DFT results

According to HSE, cesium substituting for potassium in KBa2O6I [R-3] (1 out of 4) has a calculated widest DOS gap near the Fermi level EF of 4.668 eV and a calculated ε(lowest unoccupied) − ε(highest occupied) of 4.668 eV.
At the r²SCAN+D3(BJ)-ATM level, AgSnBi [I4mm] shows a mean atomic volume of 24.9 Å^3/atom.
According to TASK, manganese substituting for gallium in hexagonal gallium monosulfide (1 out of 16) has a net magnetic moment of the simulation cell (spin only) of 4 μ_B and a largest on-site spin moment of 4.115 μ_B.
At the MS0 level, P substituting for S (next to 6 Hf) in HfZrCS [P-6m2] (1 in 8) (remark: doubtful: it includes the strain energy of another functional's geometry) shows an energy of substitution of 0.82 eV.
According to r²SCAN, Re substituting for Mn (site 1 of 2) in ZnMnSiO5 [P-1] (1 in 4) (remark: not the ground state) has a net magnetic moment of the simulation cell (spin only) of 12 μ_B and a largest on-site spin moment of 3.287 μ_B.
According to HSE, the (100) surface of LaRu2Ge2 [I4/mmm] (4.3 Å film) (remark: doubtful: it includes the strain energy of another functional's geometry) has a surface energy of 1.89 J m⁻².
At the SevenNet-0 (machine-learned potential) level, Ba2CuAg3O4 [C2/m] shows a frequency of the highest optical mode at Γ in the computed cell of 538.4 1/cm and a mixing enthalpy with respect to I41/amd BaAg2O2 and I41/amd BaCu2O2 of 2.642 meV/atom.
At the r²SCAN level, neutral antisite scandium on the nickel sublattice (11-fold site) in YSc3Ni4 [R-3m] (simulation box of 32 atoms) shows a mean outward displacement of first-shell atoms from the defect site of 0.092 Å and a maximum displacement of a host atom from its unrelaxed position of 0.335 Å.
According to SOGGA, the (10-10) surface of Sc2PdGa3 [P6_3/mmc] (9.1 Å thick layer) (remark: doubtful: it includes the strain energy of another functional's geometry) has a surface energy of 1.43 J m⁻².
At the r²SCAN level, the (11-20) surface of CsNaPH [P3m1] (10.2 Å thick layer) shows a surface energy of 0.34 J m⁻².
According to GGA-PBEsol, the (110) surface of TaPd [P4/mmm] (5.9 Å thick layer) has a DOS within ~0.2 eV of EF of 0.755 states/eV per atom.
According to HSE, a neutral Ag-on-Pb antisite (site 1 of 2) in LiAgPb2Cl6 [R3] (40-atom cell, from the pure elements) (remark: doubtful: it includes the strain energy of another functional's geometry) has a defect formation enthalpy ΔHf of 3.29 eV.
At the PET-OMat-S (machine-learned potential) level, NbVMo2Pt8 [Fmmm] shows an E_f of -0.50 eV per atom.
At the HSE level, gallium substituting for aluminum in SrNiAl2 [R-3m] (1 out of 16) shows an energy of substitution of -0.16 eV.
At the r²SCAN+SOC level, LaIrIn4 [Pmma] shows a DOS within ~0.4 eV of EF of 0.388 states/eV per atom.
At the r²SCAN level, WMo2Cr [P4/mmm] shows an E_f of 0.12 eV per atom.
According to HSE, a neutral B interstitial in Sr3Mg2In9 [C2/m] (28-atom cell) has a DOS within ~0.4 eV of EF of 0.300 states/eV per atom.
At the GGA-PBEsol level, a (101)-oriented film of Nb4CrSi3 (around 9 angstroms thick, outermost niobium swapped out for tantalum) shows an average nearest-neighbor distance of 2.486 Å, a z_max − z_min of the atomic positions of 7.302 Å and a substituent–host NN distance in the slab of 2.557 Å.
According to GGA-PBEsol, bismuth substituting for cadmium (site 2 of 2) in Cd2GeSiP4 [I-4] (1 out of 10) has an energy of substitution of 2.09 eV.
At the r²SCAN+SOC level, the (110) surface of Ta2Mo [I4/mmm] (11.3 Å thick layer) shows a DOS within ~0.2 eV of EF of 0.823 states/eV per atom.
According to r²SCAN, a neutral gallium vacancy defect in Ta5GaB2 [Fmmm] (32-atom cell, μi = μi(pure element)) has a defect formation enthalpy ΔHf of 4.26 eV.
At the HSE level, the (001) surface of AgCu3 [Imma] (22.1 Å thick layer) shows a calculated band gap of 0.00 eV.
According to WC, a (0001)-oriented film of La2Pd6P (slab thickness of about 11 Å, surface indexed in the ordered cell) has a DOS within ~0.2 eV of EF of 0.413 states/eV per atom.
At the GGA-PBEsol level, a neutral Pd interstitial in LaPdMnGe2 [I-4m2] (25-atom cell) shows a maximum displacement of a host atom from its unrelaxed position of 0.415 Å.
According to r²SCAN, a neutral P vacancy (site 5 of 8) in Ga5Al3P8 [Cm] (32-atom cell) (remark: doubtful) has a net magnetic moment of the simulation cell (spin only) of 0.111 μ_B and a largest on-site spin moment of 0.022 μ_B.
According to GAM, the (100) surface of BaNiGa3 [I4mm] (4.4 Å film) (remark: doubtful: it includes the strain energy of another functional's geometry) has a surface energy of 0.67 J m⁻².
At the HSE level, AuNi3Sn3 [Cm] shows a calculated band gap of 0.00 eV.
At the r²SCAN level, Ni2Cu3Al2In3 [Cm] shows a DOS within ~0.4 eV of EF of 0.307 states/eV per atom and a mixing enthalpy with respect to Cm Ni2Cu3Al5 and Cm Ni2Cu3In5 of 29.19 meV/atom.
According to SCAN+rVV10, calcium substituting for magnesium (site 1 of 5) in Mg12PdIn3 [P4/mmm] (doped with 8.33% calcium) has a DOS within ~0.4 eV of EF of 0.402 states/eV per atom.
At the r²SCAN+rVV10 level, the (110) surface of FeNiZn2 [P4/mmm] (5.5 Å thick layer) shows a net spin moment of 0.64 Bohr magnetons per atom.
According to PET-MAD-S 1.6 (machine-learned potential), a neutral W vacancy (site 3 of 4) in TaW [P-1] (32-atom cell, W-rich) has a defect formation enthalpy ΔHf of 3.20 eV.
According to PET-OMat-S (machine-learned potential), Mg2PtSn [P6_3/mmc] has a GH of 34.12 GPa, a VRH Young's modulus of 90.42 GPa, an elastic stiffness constant C11 of 154.4 GPa, an elastic stiffness constant C12 of 107.6 GPa, an elastic stiffness constant C13 of 29.41 GPa and an elastic stiffness constant C33 of 149.1 GPa.